{"formula": "(101) surface of α-cristobalite SiO2 with 4.9 Q³ silanols per nm²", "case": "reaction O-Zr(NEtMe)3* + H → O-Zr(NEtMe)2(NMeCHMe)* + H2 (hydrogen abstraction by a radical; following O-H* + Zr(NEtMe)4 → O-Zr(NEtMe)3* + HNEtMe; the grafted Zr is bonded to one O and one OH of the surface), simulation cell of area 1.63 nm²", "xc": "transition-state theory on HSE06-D3(BJ)//r2SCAN+rVV10", "remark": "not checked against measurements; the saddle may be that of another motion", "log10 of the rate of crossing the barrier in s⁻¹ (from the gas at 1 Torr, per free site, 100 °C)": 5.0, "log10 of the rate of crossing the barrier in s⁻¹ (from the gas at 1 Torr, per free site, 200 °C)": 5.0, "log10 of the rate of crossing the barrier in s⁻¹ (from the gas at 1 Torr, per free site, 300 °C)": 5.1, "log10 of the rate of crossing the barrier in s⁻¹ (from the gas at 1 Torr, per free site, 400 °C)": 5.1}